{"formula": "LiBaSb", "sg": "Pnma", "xc": "r2SCAN+rVV10", "electron effective mass for density of states calculations [mₑ]": 0.59, "lightest principal electron mass [mₑ]": 0.28, "effective electron mass mn* in the direction of largest mass [mₑ]": 1.11, "CB to CB+1 separation ΔE at the CBM k-point [eV]": 0.41, "m*_DOS,h [mₑ]": 0.62, "minimum eigenvalue of the hole effective-mass tensor [mₑ]": 0.36}